With r2SCAN+rVV10, we obtain for triclinic ordered TlCd0.5Zn0.5Br3 in P1 an electrons per atom (filled shells, Tl 6s) of 2.0, a band centre from the valence band top (filled shells, Tl 6s) of -3.33 eV, an electrons per atom (filled shells, Tl 6p) of 0.8, an electrons per atom (filled shells, Cd 4d) of 10, a band centre from the valence band top (filled shells, Cd 4d) of -7.50 eV and an electrons per atom (filled shells, Zn 3d) of 10.

Calculations on orthorhombic Ni2ScYSi4 in Amm2 with DFT-r2SCAN yield a states at the Fermi level per eV per atom of its element (Y 4d) of 0.47, a states at the Fermi level per eV per atom of its element (Sc 3d) of 0.62, a states at the Fermi level per eV per atom of its element (Ni 3d) of 0.30 and a states at the Fermi level per eV per atom of its element (Si 3p) of 0.18.

With DFT-r2SCAN, we obtain for Lu2Fe12P7 in P-6 a states at the Fermi level per eV per atom of its element (Lu 5d) of 0.27, a states at the Fermi level per eV per atom of its element (Lu 4f) of 0.004, a states at the Fermi level per eV per atom of its element (Fe 3d) of 0.76 and a states at the Fermi level per eV per atom of its element (P 3p) of 0.098.

Calculations on monoclinic Cu2Ag4F9 in C2/c with r2SCAN+U yield a volume of 14 Å³ per atom.

With r2SCAN+rVV10 shifted to the HSE06 gap, we obtain for C28H28Cl2Sn2 in P-1 an onset of direct absorption at 1 per μm of 4.98 eV, a calculated onset above band gap of 0.11 eV, an onset of direct absorption at 10 per μm of 5.31 eV, a direct absorption at 589 nm of 0.00 per μm and an efficiency of an ideal solar cell 0.5 μm thick by direct absorption of 0.0 %.

With r2SCAN + SOC, we obtain for monoclinic Si2PoSe3 in Cm a r2SCAN gap with the coupling of 1.25 eV.

With DFT-r2SCAN, we obtain for tetragonal Ga4Pd3Sr2Si in P-4m2 a wavelength (dip in reflectance) of 620 nm and a reflectance (dip in reflectance) of 63 %.

Calculations on cubic Pt7Sb in Fm-3m with DFT-r2SCAN yield a mean Bader basin volume (Pt) of 16.1 Å³ and a mean Bader basin volume (Sb) of 14.4 Å³.

With r2SCAN+rVV10 shifted to the HSE06 gap, we obtain for monoclinic ZrBaCl6 in C2/c an onset of direct absorption at 1 per μm of 4.85 eV, a calculated onset above band gap of 0.18 eV, an onset of direct absorption at 10 per μm of 5.05 eV, a direct absorption at 589 nm of 0.00 per μm and an efficiency of an ideal solar cell 0.5 μm thick by direct absorption of 0.0 %.

Calculations on orthorhombic ordered Cs0.75Na0.25Ge in Cmcm with r2SCAN + SOC yield a valence spin splitting of 0.00 meV, a valence spin splitting coefficient α of 0.00 eV Å, a conduction spin splitting of 0.00 meV and a conduction spin splitting coefficient α of 0.00 eV Å.

With r2SCAN+U, we obtain for orthorhombic CrGaCdO4 in Imma a field gradient Vzz (Cd) of 0.70 ×10²¹ V/m², a field gradient's asymmetry (Cd) of 0.78, a field gradient Vzz (Ga) of -3.77 ×10²¹ V/m², a field gradient's asymmetry (Ga) of 0.02, a quadrupole coupling size (Ga) of 15.6 MHz and a highest NQR line (Ga) of 7.80 MHz.

Calculations on monoclinic Pt6Ni5Ti in C2/m with DFT-r2SCAN yield a volume of 13 Å³ per atom.

Calculations on tetragonal Ga2La5Te in I4/mcm with DFT-r2SCAN yield a mean Bader basin volume (La) of 28.3 Å³, a mean Bader basin volume (Ga) of 32.8 Å³ and a mean Bader basin volume (Te) of 42.0 Å³.

With r2SCAN+rVV10, we obtain for orthorhombic AuRb2Cl in Cmcm a field gradient Vzz (Cl) of -0.53 ×10²¹ V/m², a field gradient's asymmetry (Cl) of 0.31, a quadrupole coupling size (Cl) of 1.04 MHz and a highest NQR line (Cl) of 0.529 MHz.

Calculations on monoclinic Fe4La3SrO12 in Pm with r2SCAN+U yield a largest spin moment within a sphere of 3.81 μB and a best other order less best altermagnet of -30 meV per magnetic atom.

With DFT-r2SCAN, we obtain for cubic InMgF6 in Fm-3m a shear modulus of 21.6 GPa, a Young's modulus of 59.0 GPa, a Poisson ratio of 0.36, a density of 3.21 g/cm³, a hydrostatic bulk modulus of 72.7 GPa and a universal anisotropy index of 8.7.